Computed values

crystal, case, theory, remark, nearest-neighbour distance from Rh [Å]
extra Rh atom in amorphous sp²-bonded BN, "charge -1 e, most stable site in each amorphous cell, cell-averaged", r2SCAN, this method missed its lab check; the glass is a bond-switching model, 1.99